First-principles data

formula; symmetry; method; E_coh [eV atom⁻¹]; expt.
silver aluminum oxide; I-42d; AFQMC; 5.117; -
Al2CaTe4; I422; AFQMC; 3.556; -
PNO; P32; AFQMC; 4.918; -
BaCa2O3; Immm; AFQMC; 5.280; -
BeO; Fm-3m; AFQMC; 5.668; BeO (hexagonal, P63mc): cohesive energy = 6.07 eV per atom (atomization enthalpy at 298 K, thermochemical cycle)
PbB2SO2F2; Cm; AFQMC; 5.343; -
strontium orthogermanate; I4/mmm; AFQMC; 5.305; -
ordered K0.5Na0.5F; R-3m; AFQMC; 3.575; -
MgSrO2; P4/nmm; AFQMC; 5.066; -
LiHTe; P21/m; AFQMC; 2.553; -
wurtzite cadmium(II) selenide; -; AFQMC; 2.614; cohesive energy = 484 kJ/mol (heats of formation)
AgNCO; Cmcm; AFQMC; 4.049; -
Li2AgPS4; I-42m; AFQMC; 3.545; -
Ba4SeSH4; Cmmm; AFQMC; 3.515; -
NaKCsH2F; I4mm; AFQMC; 2.492; -
LiBrF4; I-4; AFQMC; 2.643; -